Computed values

Sc4ZrN2 (space group P3m1) by DFT-r2SCAN (remark: the magnetic order is undecided) → maximum local magnetic moment 0.35 μB, magnetisation μ$_{0M}$ 0.10 T, abs(P(E$_F$)) 11 %, energetic preference for ferromagnetism over the lowest-lying alternative ordering 1 meV per magnetic atom
Cu$_2$SiO$_4$ (space group P4/nmm, #129) by r2SCAN+U → maximum local magnetic moment 0.68 μB, magnetisation μ$_{0M}$ 0.00 T, energetic preference for ferromagnetism over the lowest-lying alternative ordering -32.4 meV per magnetic atom
Pd-Ni-In compound Pd$_2$NiIn (space group Fm$\bar{3}$m, #225), double counting: fixed, kelvin: 600 by PBEsol+DMFT at 600 K with a fixed double counting → DMFT magnetic-ion character of the band-edge states (lesser of the two edge values, 0 if there is no gap or a broad band defines it) 0.00 %
Th-Ni-Al compound ThNi$_2$Al$_3$ (space group P6/mmm, #191) by DFT-r2SCAN → shear modulus μ 84 GPa, Young modulus 207 GPa
zirconium tin sulfide ZrSnS$_4$ (space group P2/m, #10) by r2SCAN+rVV10 → magnetic moment 0.00 μ_B/atom
lithium mercury indium antimonide LiHgInSb$_2$ (space group R3m, #160) by r2SCAN+rVV10 → ρ 6.54 g/cm3, energy of cohesion 2.36 eV per atom, DOS(E$_F$) 0.01 per eV per atom
lead zirconium oxide PbZr$_3$O$_2$ (space group C2/m, #12) by r2SCAN+rVV10 → formation energy -2.06 eV per atom
GeS$_3$ (space group C2, #5) by r2SCAN+rVV10 → atomic volume 24.3 Å³ per atom
barium zinc tungsten telluride BaZnW$_2$Te$_6$ (space group P2, #3) by DFT-r2SCAN → formation energy -0.54 eV per atom
yttrium copper silicide YCu$_2$Si (space group Pmmn, #59) by DFT-r2SCAN → atomic volume 16.8 Å³ per atom
Ca2HfRuO6 (space group Cc), (010) surface by DFT-r2SCAN → valence band maximum below the vacuum level 4.65 eV
Sr-Ni-Cu compound Sr$_2$Ni$_{15}$Cu$_2$ (space group R$\bar{3}$m, #166) by DFT-r2SCAN → formation energy 0.03 eV per atom
iron monoboride (FeB) (space group Cmcm, #63) by r2SCAN with spin-orbit coupling in second variation → orbital contribution μ$_L$ to the moment of the most magnetic atom in r²SCAN 0.023 μB
copper scandium oxide CuSc$_3$O$_6$ (space group Ia$\bar{3}$, #206) by DFT-r2SCAN → calculated minimum direct energy gap 1.24 eV
manganese palladium germanide MnPdGe$_2$ (space group P2$_1$, #4) by DFT-r2SCAN → atomic volume 15.1 Å³ per atom
bismuth iridium oxide BiIrO$_3$ (space group Cmcm, #63) by r2SCAN+rVV10 → magnetic moment 0.00 μ_B/atom